1. Sn₄S₂SeTe in C2/m: DFT-PBEsol mean atomic volume 25.9 Å3/atom
2. NiRu in P4/mmm, keeping the NiFe lattice: WC magnetization M 0.00 μB per atom
3. BAl₃As₄ in Amm2, Pm site ordering: PW91 (remark: doubtful: it includes the strain energy of another functional's geometry) total-energy difference E − E(ordered Amm2) -0.006 meV atom⁻¹
4. W₃Mo₂Si₁₀ in Fmmm: PET-MAD-S 1.6 (machine-learned potential) (remark: without LO-TO splitting) top zone-centre optical mode 443 cm^-1